{"formula": "InGaZnO₄", "case": "O knock-on, layered, Ga/Zn-ordered structure, axes b < a < c, bonded to 1 Ga and 3 In, 182-atom cell at 0 K, kicked along [-1 0.76 0.51], 20° from pointing at a bonded neighbour, on a line that passes 0.8 Å from the In atom 2.1 Å ahead, one trajectory after a recoil of 29.7 eV", "xc": "r2SCAN molecular dynamics", "final PKA distance d_final from its starting site [Å]": 4.2}